- YAlO3 [R-3]: r2SCAN+D3(BJ)-ATM energy of formation -3.49 eV per atom [lab value: YAlO3 (perovskite, Pnma): formation enthalpy -1813.4 kJ/mol (298 K)]